Simulation summary

* Ag1 S8 Y5 (space group I-4, #82): DFT (r2SCAN) largest longitudinal e 0.54 C/m², largest longitudinal d 20.3 pC/N, size of hydrostatic d 0.0 pC/N, largest longitudinal g 88.4 mV m/N, largest thickness coupling k2 1.3 %, largest shear thickness coupling k2 5.2 %